Calculated properties

Task: estimate the r2SCAN, with independent particles result for Ir.
Answer: film's extinction coefficient k at 365 nm 4.08 and film's refractive index n at 365 nm 1.86

Q: What does r2SCAN+rVV10 give for orthorhombic Ag3PS4 (Pmn21)?
A: The largest acousto-optic figure of merit for longitudinal sound is 38.60 10⁻¹⁵ s³/kg, the largest Brillouin figure n⁷p²/ρv is 1420 10⁻⁹ m² s/kg, the change of the mean refractive index with pressure is 20.72 10⁻³ per GPa and the largest stress-optic coefficient is 47.62 per TPa.

Q: What does HSE06 hybrid DFT give for monoclinic sodium magnesium tin telluride Na2MgSnTe4 (C2)?
A: The theoretical band gap is 1.74 eV.

Q: What does G₀W₀@r2SCAN give for CaBi3O7 (Pnma)?
A: The narrowing of the bands at the Fermi level by G0W0 from r2SCAN is -11 %, the occupied bandwidth by G0W0 from r2SCAN is 5.84 eV and the quasiparticle weight Z at the Fermi level by G0W0 from r2SCAN is 0.552.

Task: estimate the HSE06 hybrid DFT result for cubic potassium molybdenum fluoride K3MoF6 (Fm-3m).
Answer: birefringence at 193 nm on HSE06's bands 0.000 and refractive index at 193 nm on HSE06's bands 1.52

Task: estimate the HSE06 with spin-orbit coupling where it matters, over all directions result for cubic PtGeTe (P213).
Answer: mean electron mass 0.96 m_e

Q: What does HSE06 hybrid DFT give for trigonal YGaTeO6 (P-31c) (temperature: 300)?
A: The lattice thermal conductivity in its best direction at 300 K by the Boltzmann equation in HSE06 is 11.61 W/(m K), the mean lattice thermal conductivity with one isotope of each element at 300 K by the Boltzmann equation in HSE06 is 10.74 W/(m K), the share of the heat-carrying phonons' scattering that is by four-phonon collisions at 300 K by the Boltzmann equation in HSE06 is 2.7 %, the free path beyond which half of the heat is carried at 300 K by the Boltzmann equation in HSE06 is 51.3 nm, the lattice thermal conductivity along a at 300 K by the Boltzmann equation in HSE06 is 11.61 W/(m K) and the lattice thermal conductivity along b at 300 K by the Boltzmann equation in HSE06 is 11.61 W/(m K).

Task: estimate the r2SCAN, with independent particles result for rhombohedral scandium hafnium nitride Sc8HfN6 (R-3).
Answer: film's extinction coefficient k at 365 nm 0.88 and film's refractive index n at 365 nm 1.75

Task: estimate the r2SCAN meta-GGA result for a (111)-oriented cubic zinc scandium sulfide ZnSc2S4 surface (Fd-3m).
Answer: surface energy 0.83 J/m2

Task: estimate the r2SCAN meta-GGA result for tetragonal iron cobalt silicide Fe6CoSi (P4/mmm).
Answer: net moment 2.12 μB/atom

Q: What does r2SCAN+rVV10 give for the (100) surface of AgCd2AlTe4 (I-4)?
A: The surface energy is 0.56 J/m2.

Task: estimate the Boltzmann equation in r2SCAN+rVV10 result for monoclinic Cu2Ga2Te3S (C2).
Answer: share of the lattice thermal conductivity that is tunnelling between modes at 300 K by the Boltzmann equation in r2SCAN 0.76 %, ratio of the best direction's lattice thermal conductivity to the worst's at 300 K by the Boltzmann equation in r2SCAN 1.07, lattice thermal conductivity in its worst direction at 300 K by the Boltzmann equation in r2SCAN 7.83 W/(m K), mean width of the phonons, as a share of their frequency, at 300 K by the Boltzmann equation in r2SCAN 1.29 % and mean lattice thermal conductivity at 300 K by the Boltzmann equation in r2SCAN 8.10 W/(m K)